Calculations on a two-atom system of uncharged Co and Rb in free space (lowest electronic state found, relative to the separate atoms) with scalar-relativistic r2SCAN (remark: not checked against measurements) yield an interaction energy at a separation of 0.6 Å of 905.2 eV, an interaction energy at a separation of 0.7 Å of 528.4 eV and an interaction energy at a separation of 0.8 Å of 299.9 eV.